{"compound": "CaInGaO4", "space_group": "Cmcm", "method": "r2SCAN meta-GGA", "distance to the next valence band [eV]": 0.00}
{"compound": "Ti3Pt3Zn2", "space_group": "Immm", "method": "r2SCAN meta-GGA", "net moment [μB per atom]": 0.00}
{"compound": "RbLuBeS3", "space_group": "Cmcm", "method": "r²SCAN + SOC", "valence spin splitting [meV]": 0.00, "valence spin splitting coefficient α [eV Å]": 0.00, "conduction spin splitting [meV]": 0.00, "conduction spin splitting coefficient α [eV Å]": 0.00}
{"compound": "Ca2ZnMoO6", "space_group": "R3", "method": "r2SCAN meta-GGA", "distance to the next valence band [eV]": 0.00}
{"compound": "Ca2La2PdPt2", "space_group": "C2/m", "method": "r2SCAN meta-GGA", "mean Bader charge (Ca) [e]": 1.32, "mean Bader charge (La) [e]": 1.42, "mean Bader charge (Pd) [e]": -1.72, "mean Bader charge (Pt) [e]": -1.88}
{"compound": "Y2ZnIn3", "space_group": "P6_3/mmc", "method": "r2SCAN meta-GGA", "energy of formation [eV per atom]": -0.54}
{"compound": "PuMnBe2H8", "space_group": "P-31m", "method": "r2SCAN meta-GGA", "electrons per atom (filled shells, H 1s)": 1.0, "band centre from the valence band top (filled shells, H 1s) [eV]": -5.43}
{"compound": "TiRuIrAl", "space_group": "F-43m", "method": "r2SCAN meta-GGA", "volume [Å³ per atom]": 13.9}
{"compound": "AcRhSiN", "space_group": "P4/nmm", "method": "r2SCAN meta-GGA", "mean interband ε2 from 800 to 2500 nm": 10}
{"compound": "V2Ru3In", "space_group": "P4/mmm", "method": "r2SCAN meta-GGA", "quadrupole coupling size (In) [MHz]": 116, "highest NQR line (In) [MHz]": 19.3}
{"compound": "YbS2", "space_group": "P-1", "method": "r2SCAN meta-GGA", "states at the Fermi level per eV per atom of its element (Yb 5d)": 0.056, "states at the Fermi level per eV per atom of its element (Yb 4f)": 3.44, "states at the Fermi level per eV per atom of its element (S 3p)": 0.16}
{"compound": "LaMg3Ir2", "space_group": "C2/m", "method": "r2SCAN meta-GGA", "plasma frequency [eV]": 2.85, "rms Fermi velocity [×10⁵ m/s]": 4.16, "resistivity times mean free path [×10⁻¹⁶ Ω m²]": 27.7, "lowest plasma frequency [eV]": 2.41, "highest plasma frequency [eV]": 3.37, "resistivity times mean free path along best axis [×10⁻¹⁶ Ω m²]": 19.7}
{"compound": "Ti4AlGeC2", "space_group": "P-6m2", "method": "r2SCAN meta-GGA", "absorption of a small sphere in water (400 to 700 nm) [μm²/μm³]": 14, "absorption of a small sphere in water (700 to 1350 nm) [μm²/μm³]": 5.4}
{"compound": "Tl3Ho2BiTe6", "space_group": "C2/m", "method": "r²SCAN+rVV10 shifted to the HSE06 gap", "remark": "4f levels left out", "computed onset above band gap [eV]": 0.92, "onset of direct absorption at 10 per μm [eV]": 2.22, "direct absorption at 589 nm [per μm]": 6.3, "efficiency of an ideal solar cell 0.5 μm thick by direct absorption [%]": 10.5}
{"compound": "Ca4AsTe2Cl", "space_group": "P2/m", "method": "r²SCAN+rVV10", "electron mass (along b) [m_e]": 0.31, "electron mass (along [101]) [m_e]": 0.32, "electron mass (along [10−1]) [m_e]": 1.1}
{"compound": "rhombohedral AgBiSe2", "space_group": "R-3m", "method": "r2SCAN meta-GGA", "mean Bader basin volume (Ag) [Å³]": 19.9, "mean Bader basin volume (Bi) [Å³]": 23.8, "mean Bader basin volume (Se) [Å³]": 27.9}
{"compound": "Sr2LaPtO6", "space_group": "Fm-3m", "method": "r2SCAN meta-GGA", "interband ε2 (3 eV)": 0.09, "interband ε2 (5 eV)": 7.0}
{"compound": "CuAl", "space_group": "Cmcm", "method": "r2SCAN meta-GGA", "resistivity times mean free path along worst axis [×10⁻¹⁶ Ω m²]": 13.3}
{"compound": "Ni2Pd4P3", "space_group": "Amm2", "method": "r2SCAN meta-GGA", "mean Bader basin volume (Ni) [Å³]": 10.2, "mean Bader basin volume (Pd) [Å³]": 14.7, "mean Bader basin volume (P) [Å³]": 13.3}
{"compound": "AgZn2Ga", "space_group": "Imm2", "method": "r2SCAN meta-GGA", "nearest neighbours (Zn–Ga) [Å]": 2.72, "nearest neighbours (Ag–Zn) [Å]": 2.74}
{"compound": "SrZn2InGa", "space_group": "Imm2", "method": "r2SCAN meta-GGA", "bulk modulus [GPa]": 56}
{"compound": "LaYMo2Si2C", "space_group": "Cm", "method": "r2SCAN meta-GGA", "field gradient Vzz (C) [×10²¹ V/m²]": -2.96, "field gradient's asymmetry (C)": 0.57}
{"compound": "MgIr", "space_group": "Pm-3m", "method": "r2SCAN meta-GGA", "volume [Å³ per atom]": 14.8}
{"compound": "Cr4Mn2Al3C3", "space_group": "C2/c", "method": "r2SCAN meta-GGA", "field gradient Vzz (Mn) [×10²¹ V/m²]": 1.05, "field gradient's asymmetry (Mn)": 0.69, "quadrupole coupling size (Mn) [MHz]": 8.41, "highest NQR line (Mn) [MHz]": 2.34}
{"compound": "YRuRh2B", "space_group": "P4/mmm", "method": "r2SCAN meta-GGA", "field gradient Vzz (Y) [×10²¹ V/m²]": 0.54, "field gradient's asymmetry (Y)": 0.00, "field gradient Vzz (Ru) [×10²¹ V/m²]": -9.08, "field gradient's asymmetry (Ru)": 0.00, "quadrupole coupling size (Ru) [MHz]": 101, "highest NQR line (Ru) [MHz]": 30.3}
{"compound": "Ti2Mn3Fe", "space_group": "R-3m", "method": "r2SCAN meta-GGA", "computed band gap [eV]": 0.00}
{"compound": "ordered MgGe0.5Si0.5N2", "space_group": "Pmn2_1", "method": "r2SCAN meta-GGA", "electrons per atom (filled shells, N 2p)": 4.7, "band centre from the valence band top (filled shells, N 2p) [eV]": -2.68}
{"compound": "C12H8CuN5S2", "space_group": "P-1", "method": "r²SCAN+rVV10 shifted to the HSE06 gap", "refractive index at long wavelengths": 1.90, "electronic permittivity": 3.60, "refractive index at 589 nm": 1.96, "birefringence at long wavelengths": 0.232, "birefringence at 589 nm": 0.251, "Abbe number": 18}
{"compound": "SrAg2GeSe2S2", "space_group": "C2", "method": "r2SCAN meta-GGA", "distance to the next valence band [eV]": 1.70}
{"compound": "Au8Zn2Ga", "space_group": "C2/m", "method": "r2SCAN meta-GGA", "states at the Fermi level [per eV per atom]": 0.26}
{"compound": "MgGa3", "space_group": "I4/mmm", "method": "r2SCAN meta-GGA", "field gradient Vzz (Mg) [×10²¹ V/m²]": -0.09, "field gradient's asymmetry (Mg)": 0.00, "quadrupole coupling size (Mg) [MHz]": 0.441, "highest NQR line (Mg) [MHz]": 0.132}
{"compound": "Rb2CuPS4", "space_group": "Fddd", "method": "r²SCAN+rVV10", "nearest neighbours (P–S) [Å]": 2.06, "nearest neighbours (Cu–S) [Å]": 2.34, "nearest neighbours (Rb–S) [Å]": 3.36}